Simulation summary

When Pnma LaInO3(100) on I-42d CuGaSe2(110) is calculated with r2SCAN+rVV10 with HSE06 band edges, the valence offset (film less substrate) is -2.41 eV and the conduction offset (film less substrate) is 0.573 eV.

We ran r2SCAN+rVV10 with HSE06 band edges on hexagonal GaN(11-20) on a tetragonal CuBSe2(101) substrate and found that its valence offset (film less substrate) is -1.59 eV and its conduction offset (film less substrate) is -0.736 eV.

When P63mc CdSe(0001)A on R-3m Bi2Te2S(0001), fit 2 is calculated with r2SCAN+rVV10 with HSE06 band edges, the valence offset (film less substrate) is 0.149 eV and the conduction offset (film less substrate) is 1.37 eV.

We ran r2SCAN+rVV10 with HSE06 band edges on ferroelectric orthorhombic HfO2(210) on a tetragonal CuAlS2(101) substrate and found that its valence offset (film less substrate) is -3.38 eV and its conduction offset (film less substrate) is -0.476 eV.

When cubic SrS(100) on a cubic GeTe(100) substrate, lattice match 2 is calculated with r2SCAN+rVV10 with HSE06 band edges, the valence offset (film less substrate) is -1.63 eV and the conduction offset (film less substrate) is 1.50 eV.

When Fm-3m BaF2(110) on R-3m RbYS2(10-14) is calculated with r2SCAN+rVV10 with HSE06 band edges, the valence offset (film less substrate) is -4.58 eV and the conduction offset (film less substrate) is 1.03 eV.

We ran r2SCAN+rVV10 with HSE06 band edges on P2/c InNbO4(010) on I-42d CuBS2(101) and found that its valence offset (film less substrate) is -2.64 eV and its conduction offset (film less substrate) is -0.506 eV.

When cubic SrF2(110) on a monoclinic Nb2O5(001) substrate is calculated with r2SCAN+rVV10 with HSE06 band edges, the valence offset (film less substrate) is -0.859 eV and the conduction offset (film less substrate) is 4.10 eV.

When rock-salt NaI(100) on a tetragonal BaHI(001) substrate is calculated with r2SCAN+rVV10 with HSE06 band edges, the valence offset (film less substrate) is -0.615 eV and the conduction offset (film less substrate) is 0.360 eV.

When rhombohedral CuFeO2(11-20) on a hexagonal BeO(10-10) substrate is calculated with r2SCAN+rVV10 with HSE06 band edges, the valence offset (film less substrate) is 2.88 eV and the conduction offset (film less substrate) is -5.00 eV.

When cubic NaF(100) on a cubic BaS(100) substrate, lattice match 2 is calculated with r2SCAN+rVV10 with HSE06 band edges, the valence offset (film less substrate) is -3.89 eV and the conduction offset (film less substrate) is 1.88 eV.

When hexagonal CdSe(10-10) on a monoclinic ZrO2(11-1) substrate is calculated with r2SCAN+rVV10 with HSE06 band edges, the valence offset (film less substrate) is 2.32 eV and the conduction offset (film less substrate) is -1.42 eV.

We ran r2SCAN+rVV10 with HSE06 band edges on cubic Si(110) on a monoclinic In6S7(101) substrate and found that its valence offset (film less substrate) is -0.0692 eV and its conduction offset (film less substrate) is 0.341 eV.

When tetragonal MgF2(101) on a tetragonal InPS4(100) substrate is calculated with r2SCAN+rVV10 with HSE06 band edges, the valence offset (film less substrate) is -2.93 eV and the conduction offset (film less substrate) is 3.23 eV.

When tetragonal CuAlSe2(110) on a zinc-blende BeTe(110) substrate is calculated with r2SCAN+rVV10 with HSE06 band edges, the valence offset (film less substrate) is -0.502 eV and the conduction offset (film less substrate) is -0.576 eV.

When cubic NaCl(100) on a tetragonal CdZnTe2(001) [zincblende (100)] substrate is calculated with r2SCAN+rVV10 with HSE06 band edges, the valence offset (film less substrate) is -3.41 eV and the conduction offset (film less substrate) is 1.74 eV.

We ran r2SCAN+rVV10 with HSE06 band edges on P-3m1 SnS2(0001) on P-3m1 HfSe2(0001) and found that its valence offset (film less substrate) is -1.48 eV and its conduction offset (film less substrate) is -0.201 eV.

When tetragonal SmSF(001) on a cubic InAs(100) substrate is calculated with r2SCAN+rVV10 with HSE06 band edges (remark: 4f levels left out), the valence offset (film less substrate) is -2.12 eV and the conduction offset (film less substrate) is -0.371 eV.

We ran r2SCAN+rVV10 with HSE06 band edges on rock-salt LiI(100) on a cubic ErNiSb(110) substrate (remark: 4f levels left out) and found that its valence offset (film less substrate) is -3.79 eV and its conduction offset (film less substrate) is 0.774 eV.

We ran r2SCAN+rVV10 with HSE06 band edges on orthorhombic SrHfO3(001) on an orthorhombic RuSb2(110) substrate, lattice match 2 and found that its valence offset (film less substrate) is -3.42 eV and its conduction offset (film less substrate) is 1.80 eV.

When cubic Na2Se(111) on a trigonal BaMg2Bi2(0001) substrate, lattice match 2 is calculated with r2SCAN+rVV10 with HSE06 band edges, the valence offset (film less substrate) is -2.44 eV.

We ran r2SCAN+rVV10 with HSE06 band edges on orthorhombic SnS(100) on a cubic Si(110) substrate, lattice match 2 and found that its valence offset (film less substrate) is -0.0747 eV and its conduction offset (film less substrate) is 0.0383 eV.

We ran r2SCAN+rVV10 with HSE06 band edges on orthorhombic GeS(100) on a tetragonal Ag4SiO4(101) substrate and found that its valence offset (film less substrate) is 0.746 eV and its conduction offset (film less substrate) is 0.637 eV.

When orthorhombic Si2CN4(100) on a cubic Cs2SnCl6(100) substrate is calculated with r2SCAN+rVV10 with HSE06 band edges, the valence offset (film less substrate) is 1.72 eV and the conduction offset (film less substrate) is 3.57 eV.

When cubic KMgF3(100) on a cubic BaO(100) substrate is calculated with r2SCAN+rVV10 with HSE06 band edges, the valence offset (film less substrate) is -3.96 eV and the conduction offset (film less substrate) is 2.61 eV.

We ran r2SCAN+rVV10 with HSE06 band edges on cubic KMgF3(100) on a palmierite-type Ba3P2O8(0001) substrate and found that its valence offset (film less substrate) is -2.01 eV and its conduction offset (film less substrate) is 0.728 eV.

When layered LiNbO2(0001) on a monoclinic ZrS3(001) substrate is calculated with r2SCAN+rVV10 with HSE06 band edges, the valence offset (film less substrate) is 1.54 eV and the conduction offset (film less substrate) is 1.93 eV.

When orthorhombic Cs2S3(110) on a trigonal La2O2S(0001) substrate is calculated with r2SCAN+rVV10 with HSE06 band edges, the valence offset (film less substrate) is 0.833 eV and the conduction offset (film less substrate) is -0.833 eV.

When cubic KCl(100) on an orthorhombic BaTiO3(100) substrate is calculated with r2SCAN+rVV10 with HSE06 band edges, the valence offset (film less substrate) is -0.316 eV and the conduction offset (film less substrate) is 2.76 eV.

We ran r2SCAN+rVV10 with HSE06 band edges on cubic BaZrO3(110) on an orthorhombic LaYO3(100) substrate and found that its valence offset (film less substrate) is -0.0731 eV and its conduction offset (film less substrate) is -1.75 eV.

We ran r2SCAN+rVV10 with HSE06 band edges on ε-GaSe(0001) on an orthorhombic BaPdS2(010) substrate, lattice match 2 and found that its valence offset (film less substrate) is -0.720 eV and its conduction offset (film less substrate) is -0.142 eV.

We ran r2SCAN+rVV10 with HSE06 band edges on P4/nmm BiOCl(001) on P41212 TeO2(100) and found that its valence offset (film less substrate) is -1.68 eV and its conduction offset (film less substrate) is -2.44 eV.